DFT results

optB86b-vdW run on (001)-oriented tetragonal ordered Si0.5Ge0.5 surface (space group P4_122), 4.2 Å film, hydrogen-capped finished: electron affinity = 3.07 eV
LDA run on ordered MoS0.5SeTe0.5, two-dimensional (2D) nanosheet (remark: doubtful) finished: electron affinity = 4.26 eV
HSE06 run on Tl2PtCl5Br (space group I4mm), (100) surface, 6.9 Å film finished: electron affinity = 4.71 eV
optB88-vdW run on (10-10)-oriented trigonal Ba3Se2Po surface (space group P-3m1), 12.3 Å film finished: electron affinity = 3.09 eV
LDA run on (001)-oriented monoclinic GaBi3O6 surface (space group P2_1/c), 12.2 Å film (remark: doubtful: the cells may differ in a second way, such as a distortion that only some of them made, so their differences needn't come from the stated change) finished: electron affinity = 2.79 eV
LDA run on (010)-oriented orthorhombic IrPTe surface (space group Pca2_1), 6.1 Å film finished: electron affinity = 4.49 eV
EV93 run on (010)-oriented monoclinic AlCa2GeAs surface (space group P2_1/m), 8.5 Å film finished: electron affinity = 2.79 eV
HISS+SOC run on germanium telluride (GeTe), Se(Te) center in a sheet, 6.25% Se (remark: doubtful: differences from other cells or methods may come from unequal k-meshes, smearings or other settings) finished: electron affinity = 3.39 eV
HSE06 run on (110)-oriented monoclinic GaBaLiP2 surface (space group C2/m), 7.6 Å film finished: electron affinity = 2.78 eV
optB88-vdW run on (110)-oriented cubic CuMgP surface (space group F-43m), 8.2 Å film finished: electron affinity = 3.20 eV
PBEsol run on rhombohedral cesium dibromoiodide (CsIBr2) (space group R-3m), (10-10) facet, 11.1 Å film finished: electron affinity = 3.99 eV
HSEsol run on Pb2SnSSe2 (space group Imm2), (010) surface, 12.0 Å film finished: electron affinity = 3.28 eV
PBEsol run on (100)-oriented alpha-vanadium pentoxide surface, 8.8 Å film finished: electron affinity = 5.74 eV; vs measured: V2O5 (Pmmn): electron affinity 6.46 eV
HSE06 run on (110)-oriented monoclinic Ti2In2O7 surface (space group C2/m), 5.2 Å film finished: electron affinity = 3.65 eV
PBEsol run on tetragonal yttrium fluoroselenide (YSeF) (space group P4/nmm), (101) facet, 10.1 Å film finished: electron affinity = 3.30 eV
HSE06 run on (10-11)-oriented ilmenite-type magnesium metagermanate surface, 16.4 Å film finished: electron affinity = 2.70 eV
r²SCAN run on CdTe (space group Pbca), (010) surface, 4.6 Å film finished: electron affinity = 3.23 eV; vs measured: CdTe (F-43m): electron affinity 4.28 eV (p-type)
PBEsol run on (010)-oriented beta-silver gallium oxide surface, 14.2 Å film finished: electron affinity = 6.43 eV
mBEEF run on monoclinic ordered PtSe1.4Te0.6 (space group Cm), two-dimensional (2D) nanosheet, 2 layers (remark: doubtful) finished: electron affinity = 5.23 eV
HISS+SOC run on PbVAsO6 (space group P312), (11-20) surface, 7.5 Å film finished: electron affinity = 4.57 eV
optB86b-vdW run on (11-20)-oriented rhombohedral AuLiH2 surface (space group R-3m), 7.8 Å film finished: electron affinity = 3.82 eV
LDA run on (100)-oriented tetragonal SnCdK2S4 surface (space group I-42m), 15.4 Å film finished: electron affinity = 4.09 eV
HISS run on Ga2NP (space group Pmc21), (110) surface, 15.2 Å film finished: electron affinity = 3.69 eV
rVV10 run on monoclinic Pt3SnS8 (space group P2/m), two-dimensional (2D) nanosheet, 1 layer finished: electron affinity = 4.93 eV